free-standing (111) slab of monoclinic (P21/c) ZrO2 with 6 cation layers, bare, Al_Zr and H_i co-doping, 1 and 1 per 49 Å² cell, dopants in the subsurface cation layer by r2SCAN+rVV10 (remark: not checked against measurements) → Al doping energy ΔE with uptake of corundum Al2O3 and H2O and release of m-ZrO2 0.700 eV per Al, doping-induced change in the vacuum level difference (dopant-side surface minus opposite surface) 0.24 eV